DFT results

RbGeBi [P63mc, #186] / DFT (PBEsol) (remark: without LO-TO splitting) / ω_max(Γ): 189 1/cm
Ni12Pd3Mn [P4/mmm, #123] / PET-OMat-S (machine-learned potential) (remark: without LO-TO splitting) / ω_max(Γ): 274 1/cm